Compound; Space group; Case; Theory; Remark; Result; experimental value
CaPt2SnZr; I-4m2; -; r2SCAN+SOC; -; density of states N(E) averaged over approximately EF ± 0.2 eV 0.556 states/eV per atom; -
LaPd2TiZn; I-4m2; -; DFT (PBEsol); -; density of states N(E) averaged over approximately EF ± 0.2 eV 1.186 states/eV per atom; -
HfNbFe; Imma; -; DFT (PBEsol); -; "density of states N(E) averaged over approximately EF ± 0.2 eV 0.859 states/eV per atom; shear modulus (VRH average) 64.96 GPa; Young's modulus (Voigt–Reuss–Hill average) 174.3 GPa; ν_VRH 0.341; longitudinal wave velocity of the polycrystalline aggregate 4.908 km s⁻¹; aggregate shear-wave velocity VS 2.409 km s⁻¹"; -
FeNbV; Imma; (010) in-plane biaxial strain of +2.4%; BLYP; -; "density of states N(E) averaged over approximately EF ± 0.2 eV 1.310 states/eV per atom; spin polarization near the Fermi level 3.26 %; largest local spin magnetic moment μ_spin 0.841 Bohr magnetons"; -
NbTi2AlB; P4/mmm; -; DFT (PBEsol); -; "density of states N(E) averaged over approximately EF ± 0.2 eV 0.613 states/eV per atom; shear modulus (VRH average) 92.31 GPa; Young's modulus (Voigt–Reuss–Hill average) 230.0 GPa; stiffness matrix element C11 320.3 GPa; stiffness matrix element C12 49.66 GPa; stiffness matrix element C13 67.42 GPa"; -
Ag2ZnPbS2Te2; Fmm2; -; r2SCAN+SOC; -; density of states N(E) averaged over approximately EF ± 0.2 eV 0.287 states/eV per atom; -
platinum; Fm-3m; -; GW (G0W0 from PBEsol); -; "density of states N(E) averaged over approximately EF ± 0.2 eV 1.777 states/eV per atom; ⟨vF⟩ 4.368 10⁵ m/s"; -
Ag2Cu3; C2/m; using the Pd2Cu3 cell parameters; r2SCAN+rVV10; -; density of states N(E) averaged over approximately EF ± 0.2 eV 0.263 states/eV per atom; -
Ni2Cu3Al3; P-62m; -; SCAN+rVV10; -; density of states N(E) averaged over approximately EF ± 0.2 eV 0.300 states/eV per atom; -
Al2MnPb; I4/mmm; -; DFT (LDA); -; "density of states N(E) averaged over approximately EF ± 0.2 eV 0.484 states/eV per atom; ⟨vF⟩ 6.558 10⁵ m/s; spin polarization near the Fermi level -2.05 %; largest local spin magnetic moment μ_spin 3.365 Bohr magnetons"; -
Ta3TiW4; Cmmm; -; HISS+SOC; -; density of states N(E) averaged over approximately EF ± 0.2 eV 0.784 states/eV per atom; -
SnGeSi; Imm2; -; DFT (r2SCAN); -; "density of states N(E) averaged over approximately EF ± 0.2 eV 0.422 states/eV per atom; ⟨vF⟩ 11.05 10⁵ m/s"; -
Al3Ga2Mg3Pd; P-62m; -; hybrid DFT (HSE06); -; density of states N(E) averaged over approximately EF ± 0.2 eV 0.306 states/eV per atom; -
AlPtRuZn; F-43m; -; DFT (LDA); -; "density of states N(E) averaged over approximately EF ± 0.2 eV 0.289 states/eV per atom; ⟨vF⟩ 7.873 10⁵ m/s; orientationally averaged unscreened plasma frequency 6.021 eV; ρ0λ averaged over transport directions 11.04 10⁻¹⁶ Ω m²"; -
Nb3Ta2Ti; P4/mmm; uniaxially strained by +1.5% along [110]; DFT (PBEsol); -; "density of states N(E) averaged over approximately EF ± 0.2 eV 1.627 states/eV per atom; E_strain 1.295 meV/atom; uniaxial stress (+ tensile, − compressive) 1.555 GPa"; -
Cu3Hf2Rh; P4mm; at 4 GPa; WC; -; density of states N(E) averaged over approximately EF ± 0.2 eV 0.499 states/eV per atom; -
Hf3Se4Te2; C2/m; (100) in-plane biaxial strain of -1.5%; r2SCAN+rVV10; -; density of states N(E) averaged over approximately EF ± 0.2 eV 0.066 states/eV per atom; -
AgMo4RuW2; Pmmm; -; DFT (LDA); -; density of states N(E) averaged over approximately EF ± 0.2 eV 1.091 states/eV per atom; -
CaGe2MgPt; I-4m2; -; r2SCAN+SOC; -; density of states N(E) averaged over approximately EF ± 0.2 eV 0.283 states/eV per atom; -
La6In2NO; Fm-3m; on the lattice of La6Al2NO; DFT (LDA); doubtful; density of states N(E) averaged over approximately EF ± 0.2 eV 0.527 states/eV per atom; -
La2InTe; P4/mmm; -; r2SCAN+rVV10; -; "density of states N(E) averaged over approximately EF ± 0.2 eV 0.807 states/eV per atom; ⟨vF⟩ 3.570 10⁵ m/s"; -
GaGeMn; P4/nmm; -; r2SCAN-L; -; "density of states N(E) averaged over approximately EF ± 0.2 eV 0.449 states/eV per atom; spin polarization near the Fermi level 31.33 %; largest local spin magnetic moment μ_spin 2.362 Bohr magnetons"; ordered moment = 1.66 μB (Cu2Sb type, for Mn, M(I) site)
YFeSi; P4/nmm; -; DFT (PBEsol); -; density of states N(E) averaged over approximately EF ± 0.2 eV 0.950 states/eV per atom; -
CaPt2TiY; I-4m2; -; hybrid DFT (HSE06); -; "density of states N(E) averaged over approximately EF ± 0.2 eV 0.688 states/eV per atom; shear modulus (VRH average) 23.39 GPa; Young's modulus (Voigt–Reuss–Hill average) 64.92 GPa; stiffness matrix element C11 118.7 GPa; stiffness matrix element C12 86.91 GPa; stiffness matrix element C13 82.03 GPa"; -